DFT results

According to DFT (PBE), a neutral S vacancy in a sheet of HfSSe (36-atom cell) (remark: doubtful) has a work function φ of 4.72 eV.